DFT results

| compound | symmetry | system | method | remark | result |
|---|---|---|---|---|---|
| hcp Ru Σ13 (314̄0)[0001] symmetric tilt grain boundary containing In | - | 0.83 nm² per solute atom | r²SCAN | not checked against measurements; the host has moments that may be an artifact | ΔE_seg,FS from substitutional bulk Ru, solute in as-cleaved position, negative if bound -2.60 eV |
| Cl transfer to the surface (SiH₃Cl* → SiH₃* + Cl*) on the Si-terminated (112) slab of tetragonal MoSi₂ with a preadsorbed F layer of 16.9 atoms nm⁻² | - | supercell area of 1.24 nm² | rev-vdW-DF2 | this method missed its lab check on clean surfaces' barriers; the layer has a lower arrangement that the search missed; the surface itself rearranges; may include a further rebuilding of the surface | ETS relative to the gas-phase reactant 2.58 eV; ΔETS relative to the clean surface (gas-phase reference for both) 2.57 eV |
| Ag | Fm-3m | La migration by the vacancy mechanism, on Ag's site, paired with a vacancy of Ag | r²SCAN | not checked against measurements | barrier to long-range 3D migration 0.57 eV; highest transition-state energy among the impurity hops, referenced to the ground-state impurity–vacancy complex 0.09 eV; Eb(solute–vacancy), with Eb > 0 for attraction 0.41 eV |
| fluorinated (1̄11) face of monoclinic-phase HfO₂ carrying 18.3 fluorine atoms per square nanometer | - | F atom (bonded to Si; one of 3 alike) of intact adsorbed SiF4, at a coverage of 0.76/nm² | PBEsol ΔSCF on r2SCAN+rVV10 geometries | its lab check passed, but had no case like this; the surface is metastable, as it has a lower form | F 1s core ionization energy (relative to the vacuum level of the surface with no adsorbate, calibrated using one experimental peak) 694.03 eV |